Formula	Symmetry	Method	Remark	Result
Cu2S2Se2TiZn	P1	r2SCAN	doubtful	hole mass (harmonic mean over directions) 0.798 m_e
AuBaGaPd	R3m	r2SCAN	-	elastic Debye temperature 180.1 K
Al4Co5Ti3	Pmm2	BEEF-vdW	doubtful: it includes the strain energy of another functional's geometry	formation energy -0.40 eV per atom
Ge2O7Sc2	C2/c	r2SCAN	-	density 4.181 g/cm³; mean distance to the nearest neighbour 1.808 Å; lattice constant a 6.576 Å; lattice constant b 8.721 Å; lattice constant c 9.854 Å; β of the conventional cell 102.6 °